First-principles data

Crystal  Symmetry  Case  Method  Remark  Surface formation energy [J m-2]
La2Si2O7  Pnma  (210) surface  DFT (r2SCAN)  -  0.95
Ir₂MgSc₂Sb₂  No. 122  (211) face  DFT (r2SCAN)  may be polar  1.16